Simulation summary

Crystal, Symmetry, Case, Theory, Theoretical minimum vertical band gap [eV]
Li4SrSe2I2, P4/mmm, -, DFT (PBEsol), 1.989
monoclinic NaInI2O6, #7, "+1.5% biaxial strain parallel to (001), zero out-of-plane strain", DFT (PBEsol), 1.057
monoclinic Mg2SiGeN4, #7, (010) plane strained biaxially by +0.75%, DFT (PBEsol), 3.589
monoclinic InGa5Al2As8, #8, -, HSE06@PBE, 0.848